Simulation summary

Q: What does HSE06 ΔSCF on r²SCAN+rVV10 geometries give for a Co atom (bonded to 7 C, and to Zr of the surface) of intact adsorbed CoCp(CO)2 on bare (-111) surface of monoclinic ZrO2 (surface coverage 0.75 nm⁻²) (remark: its lab check passed, but had no case like this; its calibration, in a metal, may not carry over; less sure, as electrons probably drifted into a level that the hole pulls down; less sure for a transition metal in a compound)?
A: The binding energy E_b of the cobalt 2p3/2 level with respect to the vacuum level of the surface without adsorbates (calibrated to one measured line) is 785.17 eV.

Task: estimate the r²SCAN ΔSCF on r²SCAN+rVV10 geometries result for a surface Co atom (bonded to H and 9 Co; level with the adsorbate-free surface's top heavy atom; one of 2 alike) beside reacted SiH3Cl (split into ClH2Si (on Co) and H (on Co)) on bare Co(0001) (coverage 1.19 per nm²) (remark: its lab check passed, but had no case like this; its calibration, in a metal, may not carry over; other products may be lower; about the mean of a spin-split line).
Answer: Co 2p3/2 BE (vs. E_F, one-point calibration to experiment) 778.39 eV